Simulation summary

[LAK on r²SCAN geometries] low-density amorphous InGaZnO4 (4.75 g/cm³), O atom (of those within 4 Å) whose 1s level changes most at an O vacancy (charge +2) (remark: such values missed their lab check; a learned potential made the glass; some sites aren't minima in HSE06; some sites include a lasting rearrangement of the glass): average absolute ¹⁷O quadrupole coupling constant C_Q for 31 sites = 4.25 MHz, lowest absolute value of C_Q(¹⁷O) across 31 sites = 1.43 MHz, maximum magnitude of the ¹⁷O quadrupolar coupling constant C_Q over 31 sites = 6.34 MHz, standard deviation (1σ) of the magnitude of the ¹⁷O quadrupolar coupling constant C_Q over 31 sites = 1.46 MHz, mean absolute ¹⁷O NQCC (C_Q) for the 3 sites with a first coordination shell of 2 Ga and 1 Zn = 4.66 MHz, mean absolute ¹⁷O NQCC (C_Q) for the 4 sites with a first coordination shell of 2 In and 1 Ga = 4.77 MHz